Computed values

With HSE06 on r²SCAN+rVV10 geometries, we obtain for Y,V-codoped polar orthorhombic ZrO₂ (Pca2₁) with 6.25% Y and 6.25% V on the cation sites (fully relaxed, one Zr₂₈Y₂V₂O₆₄ SQS, uniform shift-across (SA) switching path through Pbcm, O passing through the cation planes) a computed energy band gap (at the transition state) of 3.27 eV.
With HSE06 on r²SCAN+rVV10 geometries, we obtain for AlN:Li,P (4.17 and 4.17 cat%, respectively), layered hexagonal structure with the layers fixed flat (stress-free, Al₄₄Li₂P₂N₄₈ SQS supercell, one configuration) (remark: this method missed its lab check) a computed energy band gap (counting any defect levels) of 3.75 eV.